- ZrBeSi [No. 194], holes: HSE06 + SOC thermoelectric power (TEP) at 300 K with doping of 1e+18 per cubic centimetre -14 μV/K, thermoelectric power (TEP) at 300 K with doping of 1e+19 per cubic centimetre -14 μV/K, thermoelectric power (TEP) at 300 K with doping of 1e+20 per cubic centimetre -8 μV/K, thermoelectric power (TEP) at 300 K with doping of 1e+21 per cubic centimetre 34 μV/K